At the rigid-ion Morse (force field) level, rhombohedral barium metatitanate (uniaxial strain ∥ [11̄00]: -3.6%, transverse dimensions constant) (remark: doubtful) shows an energy relative to the unstrained structure of 17.37 meV per atom and a uniaxial stress σ (positive in tension) of -12.51 GPa. At the r2SCAN level, Al₇P₃As₂Sb₂ (R3m, no. 160) shows a formation energy of -0.5 eV atom⁻¹. According to GFN1-xTB (tight binding), In₆N₅P (P3m1, no. 156) has a modulus of rigidity (Hill average) of 23.94 GPa, a VRH-averaged elastic modulus E of 64.55 GPa, an elastic stiffness constant C11 of 104.0 GPa, an elastic stiffness constant C12 of 51.61 GPa, an elastic stiffness constant C13 of 50.71 GPa and an elastic stiffness constant C33 of 124.6 GPa. At the PBE level, a free-standing 2D crystal of InSbTe₃ (under an in-plane biaxial strain of +1.6%) (remark: doubtful) shows an electron affinity of 4.9 eV. According to SevenNet-0+D3(BJ) (machine-learned potential), inverse perovskite barium lithium fluoride has a polycrystalline longitudinal sound velocity of 4.806 km s⁻¹, an isotropic aggregate V_S of 2.735 km s⁻¹ and a θ_D from the mean sound velocity of 385.1 K. Experimentally, LiBaF3 (Pm-3m) has a longitudinal speed of sound of 5.082 km/s (cubic, 293 K, Hill average of single-crystal elastic constants, ultrasonic pulse), a transverse speed of sound of 2.956 km/s (single crystal, 293 K, Hill average of single-crystal constants, ultrasonic pulse) and a Debye temperature of 417.9 K (single crystal, 293 K, from elastic constants, from Hill average velocities, ultrasonic pulse). At the PBE level, GaHfTaO6 (P42nm) (at 7.5 GPa) shows a lattice parameter a of 4.694 Å, a lattice parameter c of 9.255 Å, a crystal density of 8.551 g/cm³, a mean nearest-neighbour (NN) spacing of 1.995 Å and a ⟨d_NN⟩ (Hf site, 6-fold coordination) of 2.068 Å. According to PBE+D3(BJ), Si₃C (R3m, no. 160) (remark: without LO-TO splitting) has a maximum zone-center phonon frequency (no LO-TO splitting) of 724 cm^-1. At the LDA level, Ba₃Sn₂ (P4₃2₁2, no. 96) shows a formation energy of -0.7 eV atom⁻¹.